Simulation summary

Task: estimate the PBEsol ΔSCF on r²SCAN geometries result for the B_C–S_C pair in 4H-silicon carbide (4H polytype, charge +1, on the C site with 4 Si at 1.89 Å and the C site with 4 Si at 1.88 to 1.90 Å, atom: B with 4 Si at 1.87 to 1.92 Å, part of the defect) (remark: such values missed their lab check, which had only other elements).
Answer: B 1s BE shift referenced to the boron-on-silicon defect with charge -1 -2.72 eV